Q: What does r2SCAN give for a (110)-oriented surface of intermetallic Mn₂CoAl [P4mm] (film thickness 8.0 Å) (remark: doubtful: a reported test of magnetic order or of stability may not show what is said of it)?
A: The net moment is 2.13 μB per atom.

Q: What does MS0 give for VPt₂S₄Te₂ [C2/m]?
A: The net moment is 0.15 μB per atom.

Task: estimate the BEEF-vdW result for a (112̄0)-oriented surface of intermetallic CoNi₂Cu [R3̄m] (film thickness 4.9 Å).
Answer: net moment 0.77 μB per atom

Task: estimate the HSE06 result for a 2D slab of tantalum manganese sulfide (TaMn₂S₆) [C2/m] (1 ML) (remark: doubtful: the k-mesh, or the interpolation on it, may be too coarse).
Answer: net moment 0.75 μB per atom

Task: estimate the PBEsol result for VFe2Pt3 [P4/mmm].
Answer: net moment 1.04 μB per atom

Q: What does r2SCAN+D3(BJ) give for TiBrClI [P21/m] (remark: doubtful: the cell's symmetry or starting geometry may have kept it from a lower structure)?
A: The net moment is 0.04 μB per atom.

Q: What does r2SCAN give for the (001) surface of Ca2FeN2 [C2/m] (11.2 Å film) (remark: not the ground state)?
A: The net moment is 0.40 μB per atom.

Task: estimate the MS0 result for a (100)-oriented surface of intermetallic FeCoPt [I4mm] (film thickness 5.3 Å).
Answer: net moment 1.82 μB per atom

Q: What does PBEsol give for a (101̄0)-oriented surface of intermetallic MnSn [P6/mmm] (film thickness 12.3 Å)?
A: The net moment is 1.10 μB per atom.

Task: estimate the HSE03 result for a (110)-oriented surface of CsCl-type ScCo (film thickness 13.0 Å).
Answer: net moment 0.40 μB per atom

Task: estimate the r2SCAN result for a (010)-oriented surface of tungsten chromium oxide (WCrO₄) [Cmmm] (film thickness 13.4 Å) (remark: not the ground state).
Answer: net moment 0.57 μB per atom

Q: What does PBEsol give for FeRh2Ge [I4/mmm]?
A: The net moment is 0.93 μB per atom.
Measurements on FeRh2Ge (L21 type, tetragonally distorted, I4/mmm) find a saturation moment per atom of 0.547 μB (77 K, in 3 kOe field, may be unsaturated).

Task: estimate the HSE06 result for a (110)-oriented surface of intermetallic Mn₂CoZn [P4mm] (film thickness 6.0 Å).
Answer: net moment 2.33 μB per atom

Task: estimate the r2SCAN result for a (110)-oriented surface of intermetallic FeCo₅Ga₄ [P4/mmm] (film thickness 4.0 Å).
Answer: net moment 1.09 μB per atom

Task: estimate the PBEsol result for a (100)-oriented surface of intermetallic FeCoGa [I4mm] (film thickness 5.7 Å).
Answer: net moment 1.23 μB per atom

Q: What does HSE06 give for a 2D slab of NiPSe₃ [C2/m] (1 ML) (remark: not the ground state)?
A: The net moment is 0.40 μB per atom.

Q: What does LDA give for zirconium vanadium selenide (Zr₂VSe₆) [C2/m]?
A: The net moment is 0.12 μB per atom.

Q: What does r2SCAN give for a (010)-oriented surface of manganese cobalt boride (MnCoB₂) [Pmc2₁] (film thickness 7.9 Å)?
A: The net moment is 0.96 μB per atom.

Q: What does SOGGA give for a (110)-oriented surface of intermetallic Ti₃Co₂Cu [P4/mmm] (film thickness 4.2 Å)?
A: The net moment is 0.00 μB per atom.

Q: What does PBEsol give for Y₃MnAl₃SiGe [P6̄]?
A: The net moment is 0.19 μB per atom.

Q: What does HISS give for Co3NiAg2Al6 [I4mm]?
A: The net moment is 0.33 μB per atom.

Task: estimate the LDA result for chromium manganese selenide (CrMnSe₄) [P2/m].
Answer: net moment 0.87 μB per atom

Q: What does HSE06 give for a (010)-oriented surface of intermetallic Fe₅PtPdNi₃ [Amm2] (film thickness 3.6 Å)?
A: The net moment is 1.98 μB per atom.

Task: estimate the LDA result for the (100) surface of CoPt3Ni2 [C2/m] (12.9 Å film).
Answer: net moment 0.70 μB per atom

Task: estimate the HSE06 result for a (101̄0)-oriented surface of intermetallic EuCdSn [P6₃mc] (film thickness 8.5 Å).
Answer: net moment 2.48 μB per atom

Q: What does r2SCAN give for a (001)-oriented surface of intermetallic Pd₂Ni [I4/mmm] (film thickness 5.4 Å)?
A: The net moment is 0.59 μB per atom.

Q: What does r2SCAN give for a (010)-oriented surface of vanadium manganese silicide (V₅Mn₆Si) [Cmmm] (film thickness 6.0 Å) (remark: doubtful)?
A: The net moment is 0.52 μB per atom.

Task: estimate the vdW-DF-cx result for a (111)-oriented surface of intermetallic RhNi₃ [Pm3̄m] (film thickness 4.1 Å).
Answer: net moment 0.80 μB per atom

Q: What does BEEF-vdW give for a sheet of Ag2RuBr6 [R-3] (1 layer)?
A: The net moment is 0.22 μB per atom.

Task: estimate the r2SCAN+SOC result for vanadium chromium iron silicide (VCrFeSi) [F4̄3m] (remark: doubtful).
Answer: net moment 0.25 μB per atom

Q: What does HSE06 give for a (112̄0)-oriented surface of cobalt nickel indium antimonide (CoNi₂InSb) [P6̄m2] (film thickness 8.2 Å)?
A: The net moment is 0.58 μB per atom.

Task: estimate the HSE06 result for TbNi2P2 [I4/mmm].
Answer: net moment 1.20 μB per atom